Calculated properties

| crystal | space group | functional | result |
|---|---|---|---|
| tetragonal ordered HfGe0.5Si0.5Te | P-4m2 | r²SCAN | phonon-limited resistivity at 300 K along the most conductive direction (r2SCAN) 11.32 uOhm cm; resistivity ratio of the least conductive to the most conductive direction at the r2SCAN level 18.00; phonon-limited resistivity at 77 K from the Ziman formula (r2SCAN) 2.13 uOhm cm; temperature coefficient of resistivity (TCR) due to electron-phonon scattering at 300 K, calculated with r2SCAN 0.38 % per K; Drude momentum relaxation time at T = 300 K calculated with r²SCAN 22.6 fs; Drude plasma frequency calculated with r2SCAN 3.62 eV |
| cubic Li2CaCd | Fm-3m | r²SCAN | theoretical density 3.03 g/cm3; energy of cohesion 1.73 eV per atom; density of states at the Fermi level 0.734 per eV per atom |